When tetragonal Cs$_{4}$AuBrF$_{2}$ (space group #139) is calculated with r2SCAN+rVV10, the electron mass (in the ab plane) is 0.74 m_e and the electron mass (along c) is 0.57 m_e.

When monoclinic CaAuGaAl (space group #12) is calculated with r2SCAN, the absorption of a small sphere in water (400 to 700 nm) is 13 μm²/μm³ and the absorption of a small sphere in water (700 to 1350 nm) is 6.2 μm²/μm³.

We ran r2SCAN on lanthanum iron silver nitride (La2FeAgN) (space group #123) and found that its nearest neighbours (Fe–N) is 1.85 Å, its nearest neighbours (La–N) is 2.67 Å and its nearest neighbours (La–Ag) is 3.25 Å.

When tetragonal La$_{2}$FeGa$_{2}$Ge$_{4}$ (space group #139) is calculated with r2SCAN, the shear modulus is 38.4 GPa, the Young's modulus is 98.7 GPa, the Poisson ratio is 0.29, the density is 6.99 g/cm³, the hydrostatic bulk modulus is 76.5 GPa and the universal anisotropy index is 0.01.

When monoclinic NaLi$_{6}$IrO$_{6}$ (space group #12) is calculated with HSE06, the calculated least direct gap is 1.74 eV.

When tetragonal CsK$_{2}$OCl (space group #123) is calculated with r2SCAN+rVV10, the calculated least direct gap is 0.83 eV.

When trigonal AcRhTeO$_{6}$ (space group #149) is calculated with r2SCAN shifted to the HSE06 gap, the refractive index at 589 nm (across c) is 2.12 and the refractive index at 589 nm (along c) is 1.98.

When rhombohedral K$_{2}$BaMo$_{2}$O$_{8}$ (space group #166) is calculated with r2SCAN, the gap slope with pressure is -5.5 meV/GPa, the calculated gap slope with log volume is 0.22 eV, the calculated least direct gap slope with log volume is -0.03 eV and the hydrostatic bulk modulus is 39.2 GPa.

When V5Fe6Al (space group Immm) is calculated with r2SCAN, the mean Bader charge (V) is 0.84 e, the mean Bader charge (Fe) is -0.91 e and the mean Bader charge (Al) is 1.28 e.

We ran r2SCAN on tetragonal Sr$_{4}$YZn$_{5}$ (space group #123) and found that its permittivity at 633 nm (ε1) is -5.4 and its permittivity at 633 nm (ε2) is 12.

We ran r2SCAN+rVV10 on monoclinic Rb$_{3}$Th$_{2}$PuSe$_{6}$ (space group #12) and found that its calculated band gap with spin-orbit coupling is 0.00 eV.

When cubic BaSrPdAu (space group #216) is calculated with r2SCAN, the reflectance (450 nm) is 53 %, the reflectance (550 nm) is 47 %, the reflectance (633 nm) is 49 % and the reflectance (650 nm) is 49 %.